PET-OMat-S (machine-learned potential) gives tetragonal PdRu4Ti5 [#123] an enthalpy of formation of -0.69 eV atom⁻¹. HSE gives monoclinic ZnAgAu6Ba2 [#12] a DOS within ~0.2 eV of EF of 0.300 states/eV per atom. SCAN gives a neutral Li interstitial in orthorhombic AlGaS3 [#62] (40 atoms/cell) a calculated max. energy gap near EF of 3.244 eV and a calculated energy of the lowest unoccupied state relative to the highest occupied state of 0.000 eV. RS-DDH predicts that tetragonal AuCuRb10O4Te2 [#139] has a lowest photon energy hν with α ≥ 10 μm⁻¹ of 4.739 eV, a 589 nm reflectivity of 7.524 %, a refractive index at 589 nm of 1.756, an extinction coefficient κ (λ = 589 nm) of 0.000, a refractive index at 193 nm of 2.359 and an extinction coefficient κ (λ = 193 nm) of 0.674. HSE gives a neutral missing S atom (site 1 of 8) in triclinic ordered Cd0.75Hg0.25S [#1] (32 atoms/cell) a calculated max. energy gap near EF of 2.162 eV and a calculated energy of the lowest unoccupied state relative to the highest occupied state of 2.162 eV. LDA predicts that orthorhombic Y2Ge3(001) [#71] (8.3 Å thick layer) has a vacuum work function of 2.58 eV. r²SCAN+D3(BJ) predicts that a two-dimensional structure of rhombohedral HfTeHI [#160] (1-layer) has an energy of cleavage of 0.38 J/m². rMS-RPBEl gives Ti12Al6C5N [P-31m] an enthalpy of formation of -0.82 eV atom⁻¹. HSE12s gives Pb substituting for As in a sheet of AsP3 (1 in 12) (remark: doubtful) an electron affinity of 5.24 eV. r²SCAN gives the (110) surface of Ti2MnFe [P4/mmm] (4.1 Å film) (remark: doubtful) a DOS within ~0.2 eV of EF of 0.993 states/eV per atom, a spin polarization ratio near the Fermi energy of -40.16 % and a largest single-site spin moment (m_max) of 3.266 μ_B. vdW-DF3-opt2 predicts that a neutral Ti-on-Rh antisite defect (next to 4 Rh and 8 Ti) in tetragonal Rh3TaTi2 [#123] (24-atom supercell, referenced to the pure elements) (remark: doubtful: it includes the strain energy of another functional's geometry) has an energy of formation of 1.30 eV. HSE predicts that In replacing Zn in hexagonal ZnLaSi [#194] (1/12 substitution) has a DOS within ~0.4 eV of EF of 0.416 states/eV per atom.